Simulation summary

formula	symmetry	case	method	remark	formation energy E_f [eV]
Cd5HgS5Se	P31m	neutral H interstitial, 36-atom cell, from the pure elements	r²SCAN	-	1.4
TiSi2C3	I-4m2	neutral C-on-Si antisite, 54-atom cell, from the pure elements	optB88-vdW	doubtful: it includes the strain energy of another functional's geometry	3.7
GaAl5Sb6	Cm	neutral Sb vacancy (site 6 of 6), 36-atom cell, from the pure elements	r²SCAN	doubtful: it includes the strain energy of another functional's geometry	3.7
Na2AgCuO4	Pm	neutral Cu-on-Ag antisite, under +0.5% of biaxial strain in the (100) plane (on the ordered crystal's own axes), 32-atom cell, from the pure elements	PBE+D3(BJ)	doubtful: it includes the strain energy of another functional's geometry	-1.5
trigonal SiGe	P3m1	neutral Si monovacancy (V(Si)) (site 2 of 4), supercell of 32 atoms, under silicon-rich conditions	PBE	doubtful	2.3
orthorhombic BaSi2	Pnma	neutral Si monovacancy (V(Si)) (site 3 of 3), supercell of 24 atoms, under barium-rich conditions	PBE	-	0.6
orthorhombic SnSi3O8	Cmmm	neutral Si monovacancy (V(Si)) (site 1 of 2), vs. pure elements, 24 atoms/cell	PBEsol	-	13.5
ZnTe	I-4m2	neutral Te-on-Zn antisite, under -1% of biaxial strain in the (001) plane, 32-atom cell, Te-rich	LAK	doubtful: it includes the strain energy of another functional's geometry	2.2
tetragonal IrCuAl4	I422	neutral Cu monovacancy (V(Cu)), vs. pure elements, 24 atoms/cell	PET-OMat-S (machine-learned potential)	-	0.9
hexagonal NbMo3S8	P-6m2	neutral Mo monovacancy (V(Mo)) (site 1 of 2), vs. pure elements, 36 atoms/cell	PBE+D3(BJ)	-	6.9
cubic LiMgPtSn	F-43m	neutral Li monovacancy (V(Li)), vs. pure elements, 32 atoms/cell	MACE-MPA-0 (machine-learned potential)	-	0.3
CrB-type NiB	-	neutral B monovacancy (V(B)), supercell of 24 atoms, under boron-rich conditions	PET-MAD-S 1.6 (machine-learned potential)	-	0.0
tetragonal Ba2Mg	I4/mcm	neutral Ba monovacancy (V(Ba)), supercell of 24 atoms, under barium-rich conditions	RPBE	doubtful: it includes the strain energy of another functional's geometry	1.7
orthorhombic WMo3Te8	Pmm2	neutral Te monovacancy (V(Te)) (site 2 of 4), vs. pure elements, 24 atoms/cell	SevenNet-l3i5 (machine-learned potential)	doubtful: it includes the strain energy of another functional's geometry	2.0
monoclinic PdNb2O3S3	Cm	neutral O interstitial (O(i)), vs. pure elements, 27 atoms/cell	TPSS	doubtful: it includes the strain energy of another functional's geometry	-0.4
Sb4SSe5	-	neutral Se monovacancy (V(Se)) (site 1 of 3) in a sheet, vs. pure elements, 20 atoms/cell	PET-OMat-S (machine-learned potential)	-	1.7
hexagonal TaWSe4	P-6m2	neutral Se monovacancy (V(Se)) (next to 3 Ta), vs. pure elements, 24 atoms/cell	MACE-MPA-0 (machine-learned potential)	doubtful: it includes the strain energy of another functional's geometry	2.3
monoclinic BiSb3Te6	Cm	neutral Sb monovacancy (V(Sb)) (site 2 of 3), vs. pure elements, 30 atoms/cell	r²SCAN	doubtful: it includes the strain energy of another functional's geometry	0.8
cubic RuCoAl2	Fm-3m	neutral antisite Al on the Ru sublattice (Al(Ru)), vs. pure elements, 32 atoms/cell	rev-vdW-DF2	doubtful: it includes the strain energy of another functional's geometry	1.1
Cd2SnGeO6	R3	neutral Cd vacancy (site 2 of 2), 40-atom cell, from the pure elements	PET-OMat-S (machine-learned potential)	-	4.8
4H-ZnS	-	neutral S monovacancy (V(S)) (site 1 of 2), supercell of 32 atoms, under zinc-rich conditions	r²SCAN+D3(BJ)-ATM	-	2.2
trigonal GeSSe	P-3m1	neutral S monovacancy (V(S)), vs. pure elements, 54 atoms/cell	PET-OMat-S (machine-learned potential)	doubtful: it includes the strain energy of another functional's geometry	0.9
ScInN2	P4/mmm	neutral Sc vacancy, 32-atom cell, from the pure elements	MACE-MPA-0 (machine-learned potential)	-	6.9
rhombohedral In2PAs	R3m	neutral P monovacancy (V(P)), vs. pure elements, 28 atoms/cell	PET-OMat-S (machine-learned potential)	-	2.1